| Formula | Case | Theory | Remark | Fermi level, counted upwards from the conduction band minimum, at which the ion takes two electrons and parts into a neutral O vacancy and a distant ion (charge +1) [eV] |
|---|---|---|---|---|
| substitutional chlorine impurity (Cl_O) in amorphous InGaZnO$_4$ | at an O site originally bonded to Ga at 1.82 Å, In at 2.10 Å, In at 2.11 Å | r²SCAN | a learned potential made the glass; not checked against measurements; one site in one model | 0.95 |